Compound & Space group & Functional & Shear modulus G [GPa] & Young modulus [GPa] & Poisson ratio (ν) & ρ$_{calc}$ [g cm⁻³] & Bulk modulus [GPa] & Ranganathan–Ostoja-Starzewski anisotropy index \\
\hline
ZrTaNbIr & F$\bar{4}$3m, No. 216 & r2SCAN meta-GGA & 77.8 & 207 & 0.33 & 13.3 & 206 & 0.24 \\
AuFe$_2$MnN & P4/mmm & r2SCAN meta-GGA & 57.0 & 155 & 0.36 & 10.4 & 184 & 1.8 \\
Zr$_6$InBi$_2$ & P$\bar{6}$2m, No. 189 & r2SCAN meta-GGA & 45.2 & 119 & 0.31 & 8.40 & 104 & 0.21 \\
Ti$_2$Ni$_2$GaSb & I$\bar{4}$2d, No. 122 & r2SCAN meta-GGA & 82.2 & 207 & 0.26 & 6.97 & 143 & 0.00 \\
TbCoSi & P4/nmm, No. 129 & r2SCAN meta-GGA & 57.6 & 144 & 0.25 & 7.74 & 93.8 & 0.88 \\
KMoSbO$_5$ & P2$_1$/c, No. 14 & r2SCAN meta-GGA & 16.1 & 40.6 & 0.26 & 3.94 & 26.2 & 0.99 \\
ScMg$_2$Rh & I4/mmm, No. 139 & r2SCAN meta-GGA & 39.9 & 100 & 0.25 & 4.23 & 64.0 & 1.5 \\
NiZrF$_6$ & R$\bar{3}$, No. 148 & r2SCAN+U & 25.1 & 46.4 & -0.08 & 3.81 & 8.7 & 4.9 \\
BaCa$_2$Au$_4$ & Immm, No. 71 & r2SCAN meta-GGA & 20.0 & 53.1 & 0.33 & 8.96 & 50.7 & 0.47 \\
LiHoSn & P6$_3$mc, No. 186 & r2SCAN meta-GGA & 47.4 & 112 & 0.18 & 7.08 & 58.4 & 0.09 \\
SrNi$_2$Ga$_2$ & P4/nmm, No. 129 & r2SCAN meta-GGA & 26.8 & 72.8 & 0.36 & 6.50 & 85.6 & 1.2 \\
MgPdCuAl & F$\bar{4}$3m, No. 216 & r2SCAN meta-GGA & 50.8 & 134 & 0.32 & 6.39 & 121 & 1.7 \\
ordered Hf$_{0.5}$Ti$_{0.5}$Au$_2$ & P4/mmm, No. 123 & r2SCAN meta-GGA & 46.1 & 126 & 0.37 & 15.9 & 160 & 8.1 \\
Ni$_2$Zn$_2$Al & Imma, No. 74 & r2SCAN meta-GGA & 65.1 & 163 & 0.25 & 6.89 & 106 & 0.80 \\
ABBF & R3, No. 146 & r2SCAN+rVV10 & 40.9 & 99.6 & 0.22 & 2.06 & 33.7 & 5.7 \\
RuRh6Pt & P4/mmm & r2SCAN meta-GGA & 163 & 411 & 0.26 & 13.7 & 288 & 0.25 \\